- isolated slab with 4 metal-atom layers built from bulk P42/nmc ZrO2 in the (110) orientation, indexed with a = 3.6 Å, b = 3.6 Å, c = 5.2 Å, no adsorbates, symmetry imposed: HSE06 on r2SCAN+rVV10 geometries (remark: not checked against measurements) energy of the crystal that it was cut from relative to the bulk monoclinic (P21/c) phase 95.3 meV per cation
- vacuum-separated Hf0.5Zr0.5O2 (110) slab containing 2 cation planes and constructed from the nonpolar orthorhombic structure (space group Pbcn), pristine surface, alternating planes of hafnium and zirconium, indexed using lattice parameters 5.0, 5.7 and 5.2 Å: r2SCAN on r2SCAN+rVV10 geometries (remark: not checked against measurements) energy of the crystal that it was cut from relative to the bulk monoclinic (P21/c) phase 107.5 meV per cation
- isolated slab with 4 metal-atom layers built from bulk P42/nmc HfO2 in the (001) orientation, hkl in the 3.6 × 3.6 × 5.2 Å cell setting, 2 H2O/25 Å² adsorbed on each face: one-shot HSE06 on r2SCAN+rVV10 orbitals and geometries (remark: not checked against measurements) energy of the crystal that it was cut from relative to the bulk monoclinic (P21/c) phase 155.5 meV per cation